First-principles data

According to LAK on r²SCAN geometries, an O atom (bonded to 1 In and 2 Ga at 1.82 to 2.25 Å) in amorphous phase of In-Ga-Zn-O with 3:2:1 cation stoichiometry (defect-free, melt-quenched sample 5) (remark: such values missed their lab check; a learned potential made the glass) has a ¹⁷O quadrupolar coupling constant C_Q of 4.95 MHz.
According to r²SCAN ΔSCF on r²SCAN+rVV10 geometries, a C atom (bonded to 3 H and C; C-C 1.51 Å; one of 3 alike) of intact adsorbed Si(OEt)4 on surface-fluorinated (-111)-oriented monoclinic HfO$_2$ (fluorine areal density 18.3 nm⁻²) (surface coverage 0.76 nm⁻²) (remark: not checked against measurements; the surface is metastable, as it has a lower form; a bond of the surface opens) has a core-level C 1s binding-energy shift relative to C bonded to 3 H and C in gaseous Si(OEt)4 of 1.51 eV, an initial-state part of the C 1s shift (relative to C bonded to 3 H and C in gaseous Si(OEt)4) of 2.11 eV and a final-state (screening) part of the C 1s shift (relative to C bonded to 3 H and C in gaseous Si(OEt)4) of -0.60 eV.
According to GGA-PBEsol, Mo diffusion along the [1-210] symmetric tilt boundary with a (10-12) boundary plane in hcp Ru (remark: the same calculation in r2SCAN missed its lab check) has a total activation energy for diffusion along [1-210] of 4.13 eV, a total activation energy for diffusion along [10-1-1] of 4.50 eV, an activation energy in the easiest direction minus the bulk value of -1.42 eV and an activation enthalpy of s·δ·D$_{gb}$ relative to volume diffusion, lowest-energy direction of -1.71 eV.
At the r²SCAN level, amorphous Cu$_{50}$Ta$_{50}$ with one added Ga atom (inserted into the largest voids, then relaxed, average over sites) (remark: this method missed its lab check; a learned potential made the glass; single hops understate the barrier to diffusion) shows a single-hop diffusion barrier, easiest hop of 0.90 eV.
According to r²SCAN, self-trapped holes (a peroxide at charge +2) in amorphous InGaZnO4 of low density (5.53 g/cm³) (localized within a few Å of a VBM O site, initially with d(O–Ga) = 1.95 Å and d(O–Zn) = 1.97, 2.04, 2.08 Å) (remark: a learned potential made the glass; not checked against measurements, and a related check on crystals missed; a single hole may be bound too weakly; one site in one model; includes a lasting rearrangement of the glass; a lower form of another sort isn't counted) has a double donor level (2+/+) below E$_c$ of 0.51 eV and a double donor level (2+/+) above E$_v$ of 0.76 eV.
According to r²SCAN+rVV10, the band of the bend of OH bonded to Si (the highest in wavenumber of 4 such; one mode per cell) at the reacting site after the step O-H* + Si(nPr)(OMe)3 → O-Si(nPr)(OMe)2* + MeOH on OH-terminated α-cristobalite SiO$_2$(101) with 4.9 single Si-OH groups per nm² (1.6 nm² supercell) (remark: such values missed their lab check in r2SCAN+rVV10; the product may have lower forms) has a harmonic vibrational frequency of 1051 cm^-1 and a harmonic frequency with H replaced by D of 796 cm^-1.
According to PBE0-D3(BJ)//ωB97X-D3(BJ), the HfF$_4$···(CH$_3$)$_3$CNH$_2$ reactant complex on the gas-phase protonolysis pathway to Hf((CH$_3$)$_3$CNH)F$_3$ + HF (S = 0) (remark: not checked against measurements) has a ΔH(298 K) relative to separated reactants of -108.4 kJ/mol.
At the r²SCAN+rVV10 level, a surface Cu atom (bonded to 9 Cu, and to W of the adsorbate; level with the adsorbate-free surface's top heavy atom; one of 2 alike) beside the adsorbed product of the step W(CO)6 → W(CO)5* + CO* on bare (111)-oriented copper surface (surface coverage 1.14 nm⁻²) (remark: the product may have lower forms) shows a shortest Cu–Cu bond of 2.47 Å, a longest Cu–Cu bond of 2.66 Å and an interatomic distance of the Cu-W bond (substrate to adsorbate) of 2.68 Å.
According to r²SCAN ΔSCF on r²SCAN+rVV10 geometries, a Si atom (in Cl4Si2; bonded to 2 Cl and Si, and to N of the surface; one of 2 alike) of reacted Si2Cl6 (split into Cl4Si2 (on Al and N) and 2 × Cl (on Al)) on bare AlN(10-10) (coverage 1.08 per nm²) (remark: its lab check passed, but had no case like this; other products may be lower) has a Si 2p3/2 binding energy (referenced to the vacuum level of the adsorbate-free surface, calibrated to one measured line) of 107.53 eV.
According to r²SCAN+rVV10, the reaction Al* + 3 F* + 3 CF3COOH(g) → Al vacancy + Al(CF3COO)3(g) + 3 HF(g) at a top Al atom (originally bonded to 5 F) on α-AlF3(01-12) at its fivefold site (1.92 nm² cell) (remark: this method missed its lab check on which materials etch) has a net reaction energy per atom removed of 5.62 eV.
According to rev-vdW-DF2, a bilayer of GaSe-type GaInS2 (S-Ga-In-S from the bottom) on HfSe2 sliding from AbC AccA to AbC BaaB stacking (sites labeled bottom to top, uppercase for anions and lowercase for cations, strained to the same lattice parameter) (remark: not checked against measurements; sensitive to the choice of valence shells) has an interlayer binding energy (in AbC AccA stacking) of 17.25 meV/Å², an interlayer sliding barrier for sliding away from AbC AccA stacking of 19.86 meV per unit cell, a ΔE$_{slide}$/A out of AbC AccA stacking of 1.645 meV/Å^2, a sliding barrier out of AbC BaaB stacking of 9.44 meV per unit cell and a peak interlayer shear stress out of AbC AccA stacking of 342 MPa.
At the harmonic transition-state theory on RPBE//rev-vdW-DF2 level, the reaction SiH$_4$* + Br* → SiH$_3$* + HBr* on Si-terminated Mo$_3$Si(110) precovered with 7.4 Br per nm² (1.35 nm² surface supercell) (remark: the barrier may be too high, as the path starts above the reactants' lowest state; the layer rearranges into a higher form than its reference, and a lower one may exist; only an estimate, as no saddle converged) shows a lg(k$_f$/s⁻¹) at 200 °C, site-normalised, unit coverages of -32.4, a lg(k$_f$/s⁻¹) at 300 °C, site-normalised, unit coverages of -24.9 and a lg(k$_f$/s⁻¹) at 400 °C, site-normalised, unit coverages of -19.6.